Simulation summary

Formula; System; Theory; Remark; E(0/-1) − E_V, with E_V of amorphous InGaZnO4 [eV]; E(0/-2) − E_V, with E_V of amorphous InGaZnO4 [eV]
V_O + 2 N (replacing 2 O beside the vacancy) near the a-InGaZnO4/a-SiO2 interface (model no. 2); 0.4 Å into the amorphous SiO2 from interface 1; TASK; "one site in one model; one charge is only metastable; includes a wider rearrangement of the stack; the same calculation in HSE06 missed its lab check"; 3.92; 2.87